Computed values

r²SCAN run on tetragonal Li2PbGeS4 in No. 113 finished: average volume per atom = 22.3 Å³ per atom